GeSe in non-crystalline form, reaction Ge-Ge + HCl → Ge-Cl + H-Ge of one molecule with one Ge-Ge bond, one 2.59 Å Ge–Ge bond chosen for a low-energy product, attacked Ge bonded to 2 Se and 1 Ge, leaving Ge bonded to 3 Se and 1 Ge at 107°, 116° and 122° to the bond by rev-vdW-DF2 on r2SCAN+rVV10 geometries (remark: the same calculation in r2SCAN+rVV10 missed its lab check on reaction energies; a learned potential made the glass; the molecule splits at another bond first) → reaction energy (from the free gas and the empty glass, negative if favourable) -0.40 eV
α-Al2O3, complex formed by magnesium replacing aluminum and zirconium replacing aluminum, charge +1, spin 1/2, about C1 symmetry, nucleus: O with 3 Al at 1.86 to 1.95 Å and 1 Mg at 2.10 Å, 2.71 Å from the atom with the most spin by r2SCAN on HSE06 geometries → quadrupole coupling eQVzz/h of ¹⁷O 2.82 MHz, net spin on the atom (in its Voronoi cell) 0.027 electrons